Computed values

Task: estimate the DFT (LDA) result for a sheet of W3S4Se2.
Answer: hole mass (harmonic mean over directions) 0.452 m_e